LiSb2Te4 (R-3m) by derived from Eliashberg theory (on r2SCAN's linear response, with PBEsol's spin-orbit correction) -> depairing current density without defects 0.61 MA/cm²
Sn4Sb2P (R-3m, rhombohedral) by derived from Eliashberg theory (on r2SCAN's linear response, with PBEsol's spin-orbit correction) -> depairing current density without defects 8.8 MA/cm²
rock salt hafnium nitride (Fm-3m, cubic) by derived from Eliashberg theory (on r2SCAN's linear response, with PBEsol's spin-orbit correction) -> depairing current density without defects 200.9 MA/cm²
Hf2Al4C5 (R-3m) by derived from Eliashberg theory (on r2SCAN's linear response, with PBEsol's spin-orbit correction) -> depairing current density without defects 0.00 MA/cm²
Pd2Te (Cmc21, orthorhombic), spin-orbit: if heavy by derived from Eliashberg theory (on r2SCAN's linear response, with PBEsol's spin-orbit correction) -> depairing current density without defects 14.7 MA/cm²